DFT results

crystal  system  functional  remark  result
otherwise H-passivated Ge(001)-2×1 surface  reaction Br* + H* → HBr(g) (recombinative desorption) at the two atoms of one dimer (Ge-Br and Sn-H), 2.56 nm² surface cell  HSE06-D3(BJ)//r2SCAN+rVV10  not checked against measurements  reaction energy including product desorption 1.94 eV; reaction energy to the adsorbed products, before desorption 1.55 eV; product desorption energy 0.40 eV
the reaction Ti(N(CH3)2)2Cl2* → Ti(N(CH3)2)Cl2* + N(CH3)2* on Si/Ti-terminated Ti5Si3(0001)  -  optB88-vdW//rev-vdW-DF2  this method puts whole depositions too far uphill; the program warned about an electronic state  ΔE_r (each adsorbed species calculated separately) -0.83 eV
reaction AlCpCl* → Al(Cp)* + Cl* on Al-terminated NiAl(100)  -  rev-vdW-DF2  this method puts whole depositions too far uphill; an adsorbate's ring lies on the surface, and has nearly left its metal  ΔE_r (each adsorbed species calculated separately) -0.12 eV
reaction Zr(MeCp)2(CH3)* → Zr(MeCp)2* + CH3* on Al-terminated D023-ZrAl3(110)  -  RPBE//rev-vdW-DF2  this method puts whole depositions too far uphill  ΔE_r (each adsorbed species calculated separately) 0.02 eV
glassy SiO_x at x = 1.5 (Si44O66 structural model)  reaction Si-O + HCl → Si-Cl + H-O of one molecule with one Si-O bond, single typical site: bond length 1.63 Å, Si under attack with 4 O neighbors, departing O with 2 Si neighbors and a bond angle of 156°  r2SCAN on r2SCAN+rVV10 geometries  the same calculation in r2SCAN+rVV10 missed its lab check on reaction energies; the glass is a bond-switching model  Δ_rE relative to the infinitely separated molecule and glass, negative if exoergic 1.15 eV
reaction Ir(C2H4)2(Cp)* → Ir(C2H4)2* + (Cp)* on Si-terminated IrSi(011) (axes b < a < c)  -  optB88-vdW//rev-vdW-DF2  this method puts whole depositions too far uphill  ΔE_r (each adsorbed species calculated separately) -1.27 eV
the reaction Ti(CH3)Cl2* → Ti(CH3)Cl* + Cl* on N/Ti-terminated TiN(100)  -  optB88-vdW//rev-vdW-DF2  this method puts whole depositions too far uphill  ΔE_r (each adsorbed species calculated separately) 0.64 eV
organosilica glass (SiCOH) with Si:CH3 = 3:1 (model composition Si30C10O55H30)  reaction Si-CH3 + H2S → Si-SH + CH4 of one molecule with one Si-CH3 bond, a single typical 1.84 Å bond between the attacked Si (bound to 3 O, 1 C) and the leaving C (bound to 3 H, 1 Si, angles to the bond 107°, 113°, 114°)  r2SCAN on r2SCAN+rVV10 geometries  the same calculation in r2SCAN+rVV10 missed its lab check on reaction energies; the glass is a bond-switching model  E_products − E_reactants (free molecule and empty glass as reactants, byproduct removed to the gas phase) -0.57 eV
amorphous phase of TiO2  reaction Ti-O + CH3OH → Ti-OCH3 + H-O of one molecule with one Ti-O bond, attack on the Ti of an TiO6 unit at one 1.84 Å bond chosen for a low saddle point, leaving O shared by 2 Ti with a bridging angle of 101°  r2SCAN on r2SCAN+rVV10 geometries  the same calculation in r2SCAN+rVV10 missed its lab check on reaction energies; a learned potential made the glass; other bonds change too; the search is unsure in glasses with a metal; includes a lasting rearrangement of the glass  Δ_rE relative to the infinitely separated molecule and glass, negative if exoergic 0.53 eV
amorphous phase of WO3  reaction W-O + H2S → W-SH + H-O of one molecule with one W-O bond, lowest among the bonds of this kind examined  PBE0-D3(BJ) on r2SCAN+rVV10 geometries  the same calculation in r2SCAN+rVV10 missed its lab check on reaction energies; a learned potential made the glass; its cells are open ones, with large voids; the search is unsure in glasses with a metal; the attacked bond doesn't fully break  Δ_rE relative to the infinitely separated molecule and glass, negative if exoergic -1.14 eV
H2O* → OH* + H* on Ir(211) precovered with 1.8 CH2CHCH2/nm²  surface cell area 1.09 nm²  r2SCAN+rVV10//rev-vdW-DF2  not checked against measurements  ΔE_r (each adsorbed species calculated separately) -0.80 eV
surface reaction Zn(C2H5)(ads) + PtF6(ads) → Zn(C2H5)F(ads) + PtF5(ads) on Pt(111)  -  rev-vdW-DF2  this method puts whole depositions too far uphill  ΔE_r (each adsorbed species calculated separately) -0.59 eV
otherwise clean silicon (001)-(2×1) surface  reaction CH2* → CH* + H* (decomposition of an adsorbed fragment; the group's H moves to a surface Si atom that is two bonds from its site) bridging the two atoms of one dimer (Si and Si), 2.36 nm² surface cell  HSE06-D3(BJ)//r2SCAN+rVV10  not checked against measurements  reaction energy ΔE 0.78 eV; ΔE_r to the product at the lowest-energy site found 0.70 eV
the reaction SiF2I2* → SiF2I* + I* on Si-terminated Mo5Si3(110)  -  r2SCAN+rVV10//rev-vdW-DF2  not checked against measurements  ΔE_r (each adsorbed species calculated separately) -1.92 eV
the reaction Ru(CH3CH(CH2)CH3)F4* → RuF4* + CH3CH(CH2)CH3* on Al/Ru-terminated RuAl(110)  -  rev-vdW-DF2  this method puts whole depositions too far uphill  ΔE_r (each adsorbed species calculated separately) -0.56 eV
the reaction Al(acac)(CH3)2* → Al(acac)(CH3)* + CH3* on Al-terminated Ni2Al3(10-11)  acac: acetylacetonate  rev-vdW-DF2  this method puts whole depositions too far uphill  ΔE_r (each adsorbed species calculated separately) -0.31 eV
hydroxyl-terminated hexagonal La2O3(0001) with a surface OH density of 10.0 nm⁻²  reaction O-H* + O-AlMeCl* → (O)2AlCl* + CH4 (later ligand exchange; following O-H* + AlMe2Cl → O-AlMeCl* + CH4; the grafted Al is bonded to one O and one OH of the surface), 1.20 nm² surface cell  RPBE//r2SCAN+rVV10  not checked against measurements  reaction energy including product desorption -0.14 eV; reaction energy to infinitely separated products (best site among those sampled) -0.85 eV; reaction energy to the adsorbed products, before desorption 0.61 eV
the reaction SiH2I2* → SiH2I* + I* on Si-terminated CoSi2(111) precovered with 1.8 PF3 per nm²  1.12 nm² cell  optB88-vdW//rev-vdW-DF2  not checked against measurements  ΔE_r (each adsorbed species calculated separately) -0.89 eV
adsorbed CH2CHC → adsorbed CHCHC + adsorbed H on η2-CuAl(001) with Al/Cu termination, lattice axes labelled so that b < c < a  -  RPBE//rev-vdW-DF2  not checked against measurements  ΔE_r (each adsorbed species calculated separately) 0.57 eV
Al(C2H5)Cl2(ads) → AlCl2(ads) + C2H5(ads) on Al/Cu-terminated θ CuAl2(101)  -  RPBE//rev-vdW-DF2  this method puts whole depositions too far uphill  ΔE_r (each adsorbed species calculated separately) 0.10 eV
the reaction CH3C(CH2)O* + O* → CH3C(CH)O* + OH* on W(110)  -  r2SCAN+rVV10//rev-vdW-DF2  not checked against measurements  ΔE_r (each adsorbed species calculated separately) 0.67 eV
a-SiO2, 1.4 free OH per square nanometre  ligand transfer O* + TaF5 → O-TaF4* + F*, which hands F to a top Si atom (originally bonded to 4 O), 1.45 nm² surface cell  rev-vdW-DF2//r2SCAN+rVV10  not checked against measurements; one patch of a glass that a learned potential made; other bonds change too; the site is in a strained three-membered ring; the surface is metastable, as it has a lower form  reaction energy relative to the separated reactants -1.92 eV
reaction RuCl* → Ru* + Cl* on Ru/Si-terminated CsCl-type RuSi(110) precovered with 14.4 Si per nm²  surface cell area 0.97 nm²  RPBE//rev-vdW-DF2  this method puts whole depositions too far uphill; an adsorbed state may be short-lived; the surface itself rearranges  ΔE_r (each adsorbed species calculated separately) -0.41 eV
surface reaction Mo(NH3)P(ads) → MoP(ads) + NH3(ads) on Mo/N-terminated β-Mo2N(001)  -  r2SCAN+rVV10//rev-vdW-DF2  this method puts whole depositions too far uphill; the program warned about an electronic state  ΔE_r (each adsorbed species calculated separately) 0.21 eV
amorphous phase of ZrO2  reaction Zr-O + CH3OH → Zr-OCH3 + H-O of one molecule with one Zr-O bond, a 2.18-Å bond chosen so that the product is low in energy, with 6 O on the attacked Zr and 4 Zr on the leaving O at 100°, 103° and 106° to the bond  r2SCAN on r2SCAN+rVV10 geometries  the same calculation in r2SCAN+rVV10 missed its lab check on reaction energies; a learned potential made the glass; other bonds change too; the search is unsure in glasses with a metal; the attacked bond doesn't fully break  Δ_rE relative to the infinitely separated molecule and glass, negative if exoergic 0.20 eV
dissociation of adsorbed SiHSiH into 2 adsorbed SiH on Rh(100)  -  r2SCAN+rVV10//rev-vdW-DF2  not checked against measurements; an adsorbate has partly split  ΔE_r (each adsorbed species calculated separately) -0.03 eV
amorphous phase of LaAlO3  reaction La-O + CH3OH → La-OCH3 + H-O of one molecule with one La-O bond, for one 2.45 Å bond chosen for a low-energy transition state, attacked La bonded to 7 O, leaving O bonded to 1 Al and 2 La at 96° and 122° to that bond  r2SCAN on r2SCAN+rVV10 geometries  the same calculation in r2SCAN+rVV10 missed its lab check on reaction energies; a learned potential made the glass; other bonds change too; the search is unsure in glasses with a metal; the molecule falls apart with no barrier; the attacked bond doesn't fully break; includes a lasting rearrangement of the glass  Δ_rE relative to the infinitely separated molecule and glass, negative if exoergic 0.29 eV
the reaction CH3CH2I* → C2H5* + I* on Mo(110) precovered with 5.3 Br per nm²  1.12 nm² cell  r2SCAN+rVV10//rev-vdW-DF2  not checked against measurements; the layer rearranges into a higher form than its reference, and a lower one may exist  ΔE_r (each adsorbed species calculated separately) -1.40 eV
reaction Ni(CH3N(CH3)CH2C(CH3)O)(dmap)* → Ni(dmap)* + CH3N(CH3)CH2C(CH3)O* on Ni/Si-terminated NiSi(010) (axes b < a < c)  dmap: 1-dimethylamino-2-propoxide  r2SCAN+rVV10//rev-vdW-DF2  this method puts whole depositions too far uphill  ΔE_r (each adsorbed species calculated separately) -2.47 eV
glassy SiO_x at x = 1.75 (Si40O70 structural model)  reaction Si-Si + NH3 → Si-NH2 + H-Si of one molecule with one Si-Si bond, single reaction site chosen for low E_TS, 2.37 Å bond, first shell of attacked Si: 2 O and 2 Si, of leaving Si: 3 O and 1 Si, θ at the leaving atom = 103°, 112° and 117° relative to the bond  rev-vdW-DF2 on r2SCAN+rVV10 geometries  the same calculation in r2SCAN+rVV10 missed its lab check on reaction energies; the glass is a bond-switching model; other bonds change too  Δ_rE relative to the infinitely separated molecule and glass, negative if exoergic 0.10 eV
the reaction CHOH* → HCO* + H* on Si/Ti-terminated C54-TiSi2(131) (axes a < b < c)  -  optB88-vdW//rev-vdW-DF2  not checked against measurements  ΔE_r (each adsorbed species calculated separately) -0.81 eV
amorphous SiBCN containing 8 atomic percent hydrogen (modeled as Si28B24N54C8H10)  reaction B-C + HBr → B-Br + H-C of one molecule with one B-C bond, mean value for 3 representative bonds  r2SCAN+rVV10  this method missed its lab check on reaction energies; the glass is a bond-switching model; this glass's gap and easiest reactions may be those of defects; many such bonds gave no path  Δ_rE relative to the infinitely separated molecule and glass, negative if exoergic 0.54 eV